| crystal | symmetry | system | method | mean distance from S to its 3 nearest neighbours [Å] | mean distance from Te to its 3 nearest neighbours [Å] |
|---|---|---|---|---|---|
| Sn2TeSSe2 | Cm | (1+1) SL | PBE+D3(BJ) | 2.652 | 2.900 |